crystal  space group  system  method  remark  result  measured
BaSrGe2Se4  P2/m  on the lattice of BaSrSn2Se4  PBEsol  -  isotropic shear modulus μ (Hill approximation) 24.27 GPa; polycrystalline Young's modulus (Hill) 58.74 GPa; Hill-averaged Poisson ratio 0.210; polycrystalline longitudinal elastic wave velocity vl 3.718 km s⁻¹; shear sound speed (polycrystalline) 2.252 km s⁻¹  -
Fe-Pd-Pt-Au compound FePdPtAu5  Pmm2  -  PET-OMat-S (machine-learned potential)  not the ground state  isotropic shear modulus μ (Hill approximation) 25.43 GPa; polycrystalline Young's modulus (Hill) 72.20 GPa; Hill-averaged Poisson ratio 0.420; polycrystalline longitudinal elastic wave velocity vl 3.316 km s⁻¹; shear sound speed (polycrystalline) 1.233 km s⁻¹; ΘD (elastic) 163.2 K  -
Mo2Ta2S5Te3  P3m1  -  rVV10  -  isotropic shear modulus μ (Hill approximation) 26.44 GPa; polycrystalline Young's modulus (Hill) 67.38 GPa; elastic constant C11 148.2 GPa; elastic constant C12 42.31 GPa; elastic constant C13 14.51 GPa; elastic constant C33 60.91 GPa  -
Ti4C3As  R-3m  -  PET-OMAD-S (machine-learned potential)  -  isotropic shear modulus μ (Hill approximation) 89.26 GPa; polycrystalline Young's modulus (Hill) 231.2 GPa; elastic constant C11 324.5 GPa; elastic constant C12 125.6 GPa; elastic constant C13 122.8 GPa; elastic constant C33 301.8 GPa  -
Mg2PtAl  P63/mmc  -  EAM (force field)  -  isotropic shear modulus μ (Hill approximation) 13.47 GPa; polycrystalline Young's modulus (Hill) 37.21 GPa; elastic constant C11 92.51 GPa; elastic constant C12 74.34 GPa; elastic constant C13 43.53 GPa; elastic constant C33 43.02 GPa  -
Mn-Fe-Co-Ni compound MnFeCoNi  I-4m2  -  MEAM (force field)  -  isotropic shear modulus μ (Hill approximation) 66.38 GPa; polycrystalline Young's modulus (Hill) 177.9 GPa; elastic constant C11 234.9 GPa; elastic constant C12 159.5 GPa; elastic constant C13 155.6 GPa; elastic constant C33 260.0 GPa  MnFeCoNi (Fm-3m): shear modulus = 77 GPa (polycrystal)
yttrium copper telluride (YCuTe2)  P-3m1  -  AM05+U  -  isotropic shear modulus μ (Hill approximation) 26.34 GPa; polycrystalline Young's modulus (Hill) 68.62 GPa; elastic constant C11 92.85 GPa; elastic constant C12 35.10 GPa; elastic constant C13 38.22 GPa  -
barium zirconium selenide (BaZrSe3)  I4/mcm  -  HSE06  doubtful: two programs disagree under PBEsol  isotropic shear modulus μ (Hill approximation) 26.74 GPa; polycrystalline Young's modulus (Hill) 70.35 GPa; elastic constant C44 16.87 GPa; Hill-averaged Poisson ratio 0.316; polycrystalline longitudinal elastic wave velocity vl 4.251 km s⁻¹; shear sound speed (polycrystalline) 2.207 km s⁻¹  -
cesium lead antimonide (Cs3PbSb3)  Cm  -  MACE-MPA-0 (machine-learned potential)  -  isotropic shear modulus μ (Hill approximation) 7.25 GPa; polycrystalline Young's modulus (Hill) 18.65 GPa; Hill-averaged Poisson ratio 0.287; polycrystalline longitudinal elastic wave velocity vl 2.232 km s⁻¹; shear sound speed (polycrystalline) 1.220 km s⁻¹; ΘD (elastic) 112.0 K  -
Lu3NbO7  Pnma  -  MACE-MPA-0 (machine-learned potential)  -  isotropic shear modulus μ (Hill approximation) 66.90 GPa; polycrystalline Young's modulus (Hill) 173.1 GPa; Hill-averaged Poisson ratio 0.294; polycrystalline longitudinal elastic wave velocity vl 5.191 km s⁻¹; shear sound speed (polycrystalline) 2.804 km s⁻¹; ΘD (elastic) 396.8 K  -
Hf-Ru-Rh-In compound HfRuRhIn  P-43m  -  MACE-MPA-0 (machine-learned potential)  -  isotropic shear modulus μ (Hill approximation) 78.95 GPa; polycrystalline Young's modulus (Hill) 206.3 GPa; highest phonon frequency at q = 0 for the cell used in the calculation 218.3 cm-1; ΔE relative to the F-43m configuration -7.100 meV/atom; Hill-averaged Poisson ratio 0.306; polycrystalline longitudinal elastic wave velocity vl 4.805 km s⁻¹  -
LiSr2AgP2  P-6m2  -  SevenNet-0 (machine-learned potential)  -  isotropic shear modulus μ (Hill approximation) 21.68 GPa; polycrystalline Young's modulus (Hill) 56.88 GPa; elastic constant C11 97.53 GPa; elastic constant C12 47.62 GPa; elastic constant C13 30.23 GPa; elastic constant C33 61.15 GPa  -
tantalum iridium germanide (TaIrGe)  P-42m  -  PET-OMat-S (machine-learned potential)  -  isotropic shear modulus μ (Hill approximation) 59.50 GPa; polycrystalline Young's modulus (Hill) 160.2 GPa; elastic constant C11 245.0 GPa; elastic constant C12 145.8 GPa; elastic constant C13 132.5 GPa; elastic constant C33 252.7 GPa  -
Ti2Ge  I4/mcm  -  PET-OMat-S (machine-learned potential)  -  isotropic shear modulus μ (Hill approximation) 84.11 GPa; polycrystalline Young's modulus (Hill) 207.2 GPa; elastic constant C11 218.4 GPa; elastic constant C12 82.99 GPa; elastic constant C13 77.85 GPa; elastic constant C33 244.8 GPa  -
Pt-Cu compound Pt5Cu  P-62m  -  EAM (force field)  -  isotropic shear modulus μ (Hill approximation) 62.48 GPa; polycrystalline Young's modulus (Hill) 173.0 GPa; elastic constant C11 384.6 GPa; elastic constant C12 237.0 GPa; elastic constant C13 182.7 GPa; elastic constant C33 302.5 GPa  -
BaPt3Cu2  P6/mmm  -  PET-OMAD-S (machine-learned potential)  -  isotropic shear modulus μ (Hill approximation) 59.83 GPa; polycrystalline Young's modulus (Hill) 156.0 GPa; elastic constant C11 211.1 GPa; elastic constant C12 90.53 GPa; elastic constant C13 91.36 GPa; elastic constant C33 225.0 GPa  -
Re3PtS4Te4  R3m  -  MACE-MPA-0 (machine-learned potential)  -  isotropic shear modulus μ (Hill approximation) 19.39 GPa; polycrystalline Young's modulus (Hill) 50.75 GPa; elastic constant C11 98.12 GPa; elastic constant C12 43.70 GPa; elastic constant C13 24.78 GPa; elastic constant C33 48.45 GPa  -
sodium titanium tantalum oxide (NaTiTa2O6)  Fm-3m  -  MACE-MPA-0 (machine-learned potential)  -  isotropic shear modulus μ (Hill approximation) 63.16 GPa; polycrystalline Young's modulus (Hill) 171.0 GPa; elastic constant C11 396.0 GPa; elastic constant C12 93.64 GPa; elastic constant C44 31.96 GPa; Hill-averaged Poisson ratio 0.353  -
V-Mn-Pd compound V2MnPd9  P4/mmm  -  PET-OMat-S (machine-learned potential)  -  isotropic shear modulus μ (Hill approximation) 74.91 GPa; polycrystalline Young's modulus (Hill) 194.5 GPa; elastic constant C11 229.0 GPa; elastic constant C12 128.8 GPa; elastic constant C13 127.9 GPa; elastic constant C33 218.8 GPa  -
calcium osmium cobalt carbide (CaOsCoC2)  I-4m2  -  PET-OMat-S (machine-learned potential)  -  isotropic shear modulus μ (Hill approximation) 48.81 GPa; polycrystalline Young's modulus (Hill) 128.4 GPa; elastic constant C11 253.1 GPa; elastic constant C12 136.0 GPa; elastic constant C13 47.49 GPa; elastic constant C33 150.8 GPa  -
RbBeAs  P63/mmc  -  PET-OMAD-S (machine-learned potential)  -  isotropic shear modulus μ (Hill approximation) 32.36 GPa; polycrystalline Young's modulus (Hill) 76.82 GPa; elastic constant C11 108.3 GPa; elastic constant C12 17.92 GPa; elastic constant C13 14.73 GPa; elastic constant C33 66.65 GPa  -
Ga2PSb  P3m1  -  PET-MAD-S 1.6 (machine-learned potential)  -  isotropic shear modulus μ (Hill approximation) 36.33 GPa; polycrystalline Young's modulus (Hill) 90.82 GPa; elastic constant C11 109.3 GPa; elastic constant C12 38.31 GPa; elastic constant C13 27.63 GPa; elastic constant C33 140.2 GPa  -
Mo-Nb-Ru-Co compound MoNbRu4Co2  Pmm2  -  SevenNet-0 (machine-learned potential)  -  isotropic shear modulus μ (Hill approximation) 37.98 GPa; polycrystalline Young's modulus (Hill) 108.0 GPa; Hill-averaged Poisson ratio 0.422; polycrystalline longitudinal elastic wave velocity vl 5.142 km s⁻¹; shear sound speed (polycrystalline) 1.890 km s⁻¹; ΘD (elastic) 265.8 K  -
Rh-Ni-Cu-Al compound Rh2NiCu2Al5  Cm  -  SevenNet-l3i5 (machine-learned potential)  -  isotropic shear modulus μ (Hill approximation) 51.80 GPa; polycrystalline Young's modulus (Hill) 137.9 GPa; Hill-averaged Poisson ratio 0.331; polycrystalline longitudinal elastic wave velocity vl 5.816 km s⁻¹; shear sound speed (polycrystalline) 2.924 km s⁻¹; ΘD (elastic) 401.0 K  -